Computed values

NiRu₂Al₃ [#164] | WC | calculated band gap E_g 0.00 eV